Simulation summary

compound & system & method & remark & result \\
\hline
α-cristobalite SiO$_{2}$(101) with a single-silanol density of 4.9 nm⁻² & band of the O-H stretch of OH bonded to Zr (the 3rd highest in wavenumber of 3 such; one mode per cell) at the reacting site before the step Zr-O-H* + Hf(NMe2)4 → Zr-O-Hf(NMe2)3* + HNMe2 (earlier: ZrCl4 binds at O-H and loses Cl as HCl, then H2O replaces the grafted group's Cl with OH, releasing HCl (three times)), cell area 1.6 nm² & r2SCAN+rVV10 & - & mean length of the stretching bonds 0.963 Å; Cartesian force constant between the bond's two atoms (along the bond) 49.4 eV/Å² \\
β-Si$_{3}$N$_{4}$(10$\bar{1}$0) surface terminated with 4.5 NH$_{2}$ and 4.5 NH per nm² & band of the Si-N stretch of NH bonded to Hf and Si (mixed with the Si-N stretch of NH2 bonded to Si; one mode per cell) at the reacting site after the step N-H* + HfCl4 → N-HfCl3* + HCl, cell area 1.3 nm² & r2SCAN+rVV10 & the product may have lower forms & mean length of the stretching bonds 1.708 Å; Cartesian force constant between the bond's two atoms (along the bond) 19.7 eV/Å²; share of the named motion in the band 47 % \\
hydroxylated α-Al$_{2}$O$_{3}$(0001) (15.3 bridging OH/nm²) & band of the symmetric Ru-C stretch of C bonded to O and Ru (mixed with the symmetric Ru-C stretch of C bonded to three C and Ru; skeletal bend at C bonded to three C and Ru; one mode per cell) at the reacting site after the step Ru(dmbd)(CO)3 → Ru(dmbd)(CO)2* + CO (dmbd = 2,3-dimethylbutadiene), cell area 1.4 nm² & rev-vdW-DF2 & the product may have lower forms & mean length of the stretching bonds 1.884 Å \\
Si(100)-(2×1) surface made up of H–Si–Si–OH dimers with all OH groups on one side of the row & band of the Si-O stretch of OH bonded to Si (mixed with the bend of OH bonded to Si; one mode per cell) at the reacting site after the step O-H* + HfCl4 → O-HfCl3* + HCl, cell area 1.2 nm² & rev-vdW-DF2 & the product may have lower forms & mean length of the stretching bonds 1.683 Å \\